Computed values

Task: estimate the r2SCAN result for CoTmC (P42/mmc, No. 131).
Answer: Bader volume averaged over Tm sites 14.2 Å³, Bader volume averaged over Co sites 16.2 Å³ and Bader volume averaged over C sites 13.2 Å³

Q: What does r2SCAN+rVV10 give for CrFrP2S7 (C2, No. 5)?
A: The Bader volume averaged over Fr sites is 41.5 Å³, the Bader volume averaged over Cr sites is 9.8 Å³, the Bader volume averaged over P sites is 10.1 Å³ and the Bader volume averaged over S sites is 29.4 Å³.

Q: What does r2SCAN+rVV10 give for Ba8AuSb5 (I-4)?
A: The Bader volume averaged over Ba sites is 30.6 Å³, the Bader volume averaged over Au sites is 45.9 Å³ and the Bader volume averaged over Sb sites is 54.5 Å³.

Task: estimate the r2SCAN+U result for FeWO4 (iron tungstate) (Pbcn, No. 60).
Answer: Bader volume averaged over Fe sites 9.8 Å³, Bader volume averaged over W sites 8.8 Å³ and Bader volume averaged over O sites 12.4 Å³

Task: estimate the r2SCAN+rVV10 result for K2BiAuCl6 (P1).
Answer: Bader volume averaged over K sites 22.0 Å³, Bader volume averaged over Bi sites 20.6 Å³, Bader volume averaged over Au sites 30.5 Å³ and Bader volume averaged over Cl sites 33.8 Å³

Task: estimate the r2SCAN result for Cr2FeNi9 (P4/mmm).
Answer: Bader volume averaged over Cr sites 9.8 Å³, Bader volume averaged over Fe sites 10.0 Å³ and Bader volume averaged over Ni sites 11.4 Å³

Q: What does r2SCAN give for NpB12 (neptunium dodecaboride) (Fm-3m, No. 225)?
A: The Bader volume averaged over Np sites is 16.0 Å³ and the Bader volume averaged over B sites is 7.4 Å³.

Task: estimate the r2SCAN+rVV10 result for Rb3Pr3P4S16 (P-1).
Answer: Bader volume averaged over Rb sites 29.1 Å³, Bader volume averaged over Pr sites 19.5 Å³, Bader volume averaged over P sites 10.0 Å³ and Bader volume averaged over S sites 30.9 Å³

Q: What does r2SCAN give for AlRu2Si (P4/mmm, No. 123)?
A: The Bader volume averaged over Ru sites is 18.3 Å³, the Bader volume averaged over Al sites is 4.8 Å³ and the Bader volume averaged over Si sites is 9.5 Å³.

Q: What does r2SCAN give for CoZn2Ga (Pmmn)?
A: The Bader volume averaged over Co sites is 13.0 Å³, the Bader volume averaged over Zn sites is 12.4 Å³ and the Bader volume averaged over Ga sites is 13.5 Å³.

Task: estimate the r2SCAN result for Nb3CaSe6 (P63/mcm, No. 193).
Answer: Bader volume averaged over Ca sites 14.4 Å³, Bader volume averaged over Nb sites 14.4 Å³ and Bader volume averaged over Se sites 29.8 Å³

Task: estimate the r2SCAN result for Bi3Pd12Mn (P4/mmm, No. 123).
Answer: Bader volume averaged over Mn sites 11.3 Å³, Bader volume averaged over Pd sites 16.6 Å³ and Bader volume averaged over Bi sites 18.6 Å³

Q: What does r2SCAN+rVV10 give for Sn5RaBr12 (C2/m, No. 12)?
A: The Bader volume averaged over Ra sites is 32.4 Å³, the Bader volume averaged over Sn sites is 24.1 Å³ and the Bader volume averaged over Br sites is 39.5 Å³.

Task: estimate the r2SCAN+rVV10 result for Rb2AuBr (Cmcm).
Answer: Bader volume averaged over Rb sites 29.6 Å³, Bader volume averaged over Au sites 42.3 Å³ and Bader volume averaged over Br sites 48.1 Å³

Q: What does r2SCAN give for Al2CuPdIr2Ti2 (P-4m2, No. 115)?
A: The Bader volume averaged over Ti sites is 9.1 Å³, the Bader volume averaged over Ir sites is 25.6 Å³, the Bader volume averaged over Pd sites is 18.3 Å³, the Bader volume averaged over Cu sites is 14.1 Å³ and the Bader volume averaged over Al sites is 6.1 Å³.

Task: estimate the r2SCAN result for NiDy3Si2 (Pnma, No. 62).
Answer: Bader volume averaged over Dy sites 18.5 Å³, Bader volume averaged over Ni sites 18.0 Å³ and Bader volume averaged over Si sites 28.1 Å³

Q: What does r2SCAN+U+rVV10 give for NiAg5Cl12 (C2/m, No. 12)?
A: The Bader volume averaged over Ag sites is 16.4 Å³, the Bader volume averaged over Ni sites is 10.2 Å³ and the Bader volume averaged over Cl sites is 26.4 Å³.

Q: What does r2SCAN+rVV10 give for CdTlBrCl2 (Cmcm, No. 63)?
A: The Bader volume averaged over Tl sites is 30.8 Å³, the Bader volume averaged over Cd sites is 17.2 Å³, the Bader volume averaged over Br sites is 33.3 Å³ and the Bader volume averaged over Cl sites is 31.4 Å³.

Q: What does r2SCAN give for Al2Ti6O (Fm-3m, No. 225)?
A: The Bader volume averaged over Ti sites is 13.4 Å³, the Bader volume averaged over Al sites is 22.3 Å³ and the Bader volume averaged over O sites is 10.2 Å³.

Task: estimate the r2SCAN+rVV10 result for SnRb2SeS2 (C2/m, No. 12).
Answer: Bader volume averaged over Rb sites 29.6 Å³, Bader volume averaged over Sn sites 19.6 Å³, Bader volume averaged over Se sites 44.9 Å³ and Bader volume averaged over S sites 38.0 Å³

Task: estimate the r2SCAN+rVV10 result for Ca2BrClF2 (P4mm).
Answer: Bader volume averaged over Ca sites 12.2 Å³, Bader volume averaged over Br sites 32.4 Å³, Bader volume averaged over Cl sites 27.8 Å³ and Bader volume averaged over F sites 12.4 Å³

Task: estimate the r2SCAN result for CdPt6Zr (P4/mmm, No. 123).
Answer: Bader volume averaged over Zr sites 11.2 Å³, Bader volume averaged over Pt sites 17.4 Å³ and Bader volume averaged over Cd sites 13.2 Å³

Task: estimate the r2SCAN result for La2PdGe3 (Pmm2).
Answer: Bader volume averaged over La sites 22.8 Å³, Bader volume averaged over Pd sites 23.6 Å³ and Bader volume averaged over Ge sites 23.5 Å³

Q: What does r2SCAN give for ZnPmSbO (P4/nmm, No. 129)?
A: The Bader volume averaged over Pm sites is 18.0 Å³, the Bader volume averaged over Zn sites is 15.6 Å³, the Bader volume averaged over Sb sites is 34.8 Å³ and the Bader volume averaged over O sites is 13.6 Å³.